DFT results

HSE06@PBE predicts that ordered AgGaSe0.5S1.5 [Cm] (P1 chemical order, 67% hetero-pairs) has a theoretical E_g of 1.41 eV.